Computed values

Calculations on Zr7Ba2O16 in R-3 with r²SCAN+rVV10 yield a formation energy of -3.7 eV per atom.
Calculations on AgCr3O8 in C2/m with r2SCAN meta-GGA yield a formation energy of -1.8 eV per atom.
With r2SCAN meta-GGA, we obtain for Nd3P2Te in P-3m1 a density of 6.20 g/cm³, an energy above competing phases of -9 meV/atom and a states at Fermi level of 0.23 per eV per atom.
Calculations on TiPbTeO6 in P312 with r2SCAN meta-GGA yield a shear modulus of 45 GPa and a Young's modulus of 117 GPa.
Calculations on orthorhombic zinc germanium dinitride in Pna21 with r²SCANh yield a formation energy of -0.4 eV per atom.
With r2SCAN meta-GGA, we obtain for the point defect C_{i} in Nb14Ba4O23 in Cmmm a binding energy of one added C atom of 0.31 eV, a volume that one added C atom takes up of 6.3 Å³ and a change of the cell's net moment with one C atom added of 0.00 μB.
With band alignment in G0W0 (on r²SCAN's bands), we obtain for a (111)-oriented surface of InY3O6 in Ia-3 an ionisation energy by G0W0 at the most stable face of 7.60 eV and an electron affinity by G0W0 of 3.07 eV.
Calculations on Sr7Ag8Cd(AsO4)8 in Cm with HSE06 hybrid DFT yield a formation energy of -1.6 eV per atom.
Calculations on the point defect v_{Zr}[0] in Au2Zr in I4/mmm (Zr-rich regime) with r2SCAN meta-GGA yield a formation energy of 1.9 eV.
Calculations on a (11-1)-oriented surface of BiTeSe4 in P2/m with r²SCAN+rVV10 yield a work function of 5.1 eV.
With r2SCAN meta-GGA, we obtain for melilite-type ZnCa2Ge2O7 a bulk modulus of 88 GPa.
Calculations on Cs2TeO2F4 in C2/m with r²SCAN+rVV10 yield a net magnetic moment of 0.0 μB per atom.
Calculations on a (10-10)-oriented surface of Mn6DyGe6 in P6/mmm with RPBE yield an adsorption energy of H by RPBE of -0.36 eV, an adsorption energy of N by RPBE of -1.14 eV and an adsorption energy of H less that of N by RPBE of 0.79 eV.
Calculations on Pt9Y2Ge3 in C2/c with r2SCAN meta-GGA yield a net magnetic moment of 0.0 μB per atom.
With r2SCAN meta-GGA, we obtain for a (102)-oriented surface of Rh2Ru in I4/mmm a surface energy of 2.6 J/m².
With r2SCAN meta-GGA, we obtain for the (332) surface of Ta4NiB in P4/mcc (no spin) a work function of 4.4 eV.
With r2SCAN meta-GGA, we obtain for the (001) surface of Cu2Sb-type MnAlGe in P4/nmm a surface energy of 1.3 J/m².
With r²SCAN+rVV10, we obtain for RbSb in P21/c a bulk modulus of 16 GPa.
With r2SCAN meta-GGA, we obtain for AcTaO4 in Cmc21 a formation energy of -3.5 eV per atom.
With r²SCAN+rVV10, we obtain for BiScTe3 in R3m a volume of 32 Å³ per atom.
Calculations on Ti8CN7 in Fm-3m with DFT (PBEsol) yield a net magnetic moment of 0.0 μB per atom.
With r²SCAN+rVV10, we obtain for a neutral In vacancy in La2InTe in R-3m (In-rich) a formation energy of 1.8 eV.
Calculations on a (121)-oriented surface of InPbLiO4 in Imma with r²SCAN+rVV10 (remark: may be polar) yield a surface energy of 1.2 J/m².
Calculations on BaCu2SnSe4 in Ama2 with the study of doping limits (r²SCAN, against HSE06's band edges) yield a n-type doping limit below the conduction-band bottom of 0.45 eV and a p-type doping limit above the valence-band top of 0.19 eV.
With r²SCANh, we obtain for Zr7MnPb8O24 in Pm-3m a largest atomic moment of 2.64 μB and a magnetisation of 0.00 T.
With r²SCAN0, we obtain for Hf7Sn8TaF48 in I4/mmm (remark: the magnetic order is undecided) a net magnetic moment of 0.0 μB per atom.
Calculations on nickel digermanide (NiGe2) in I4/mcm with r2SCAN meta-GGA yield a volume of 14 Å³ per atom.
Calculations on a (10-10)-oriented surface of ordered Mg0.125Zn0.875O in P3m1 with r2SCAN meta-GGA yield a semilocal ionisation energy of 6.28 eV and a semilocal electron affinity of 4.75 eV.
With r2SCAN meta-GGA, we obtain for the point defect Co_{i} in CaF2-type cobalt disilicide a binding energy of one added Co atom of 0.48 eV, a volume that one added Co atom takes up of 3.3 Å³ and a change of the cell's net moment with one Co atom added of 0.00 μB.
Calculations on Al7Cu5Pu in Imm2 with r2SCAN meta-GGA yield a bulk modulus of 118 GPa.
With r2SCAN meta-GGA, we obtain for GdAl2Ge2 in P-3m1 (remark: the magnetic order is undecided) a largest atomic moment of 7.09 μB, a magnetisation of 0.80 T, a size of the spin polarisation at Fermi level of 7 % and a lead of parallel spins over the best other order of 1 meV per magnetic atom.
Calculations on AlLa3Ge3 in Imm2 with r²SCAN+rVV10 yield a density of 6.17 g/cm³, an energy above competing phases of 36 meV/atom, a cohesive energy of 4.95 eV/atom and a states at Fermi level of 0.45 per eV per atom.